Pnma Cs2S(001) on R-3 CaSnO3(10-14); r2SCAN+rVV10 with HSE06 band edges; valence offset (film less substrate) 2.06 eV; conduction offset (film less substrate) 0.471 eV
monoclinic Ga2O3 (100) on tetragonal Ga2Te5 (121); r2SCAN+rVV10 with HSE06 band edges; valence offset (film less substrate) -2.95 eV; conduction offset (film less substrate) -0.275 eV